1. TaGaCu4O8 (I-4m2): GGA-PBEsol E_f -1.25 eV atom⁻¹